DFT results

the cleavage of the Si–N bond of the silicon nitride cluster model Si(NH₂)₂F-NHSiH₃ by H₃PO₄ in aqueous solution (no further explicit waters, etchant at 1 mol/L, associative path) was studied in r2SCAN-D4/SMD//B3LYP-D4 (remark: this method missed its lab check; the change with temperature is unreliable; probably overstates the barrier, as another protonated group would leave first; ωB97M-V's Si-N barriers are far below those from measured etch rates), where its log10 of the reaction rate per bond in 1/s from the Eyring equation at 80 °C with 1 M etchant equals 5.1 and its log10 of the reaction rate per bond in 1/s from the Eyring equation at 160 °C with 1 M etchant equals 6.7. Within PBE0-D3(BJ)/SMD//B3LYP-D4, the oxidative attack of peracetic acid on the Si–Ge bond of Si(GeH₃)₂F–GeH₃ (a cluster mimicking SiGe) in aqueous medium (1 M etchant, +3 explicit H2O, multi-step oxidation) (remark: this method missed its lab check; the change with temperature is unreliable; ωB97M-V's barriers for Ge and SiGe are far above those from measured etch rates) is found to have a log10 of the reaction rate per bond in 1/s from the Eyring equation at 80 °C with 1 M etchant of 0.9. wet-chemical Si-Si bond oxidation by aqueous peracetic acid in a SiH(SiH₃)F-SiH₃ cluster representing silicon (1 M etchant, +3 explicit H2O, multi-step oxidation) was studied in PBE0-D3(BJ)/SMD//B3LYP-D4 (remark: this method missed its lab check; the change with temperature is unreliable), where its log10 of the reaction rate per bond in 1/s from the Eyring equation at 80 °C with 1 M etchant equals 1.9. Within r2SCAN-D4/SMD//B3LYP-D4, the F⁻-assisted Si–O hydrolysis step in the aqueous etching of SiO₂ (modeled by the Si(OH)₂F-OSi(OH)₃ cluster) (associative pathway, 3 additional explicit waters, etchant concentration 1 mol/L) (remark: this method missed its lab check; the change with temperature is unreliable) is found to have a log10 of the reaction rate per bond in 1/s from the Eyring equation at 80 °C with 1 M etchant of 3.7.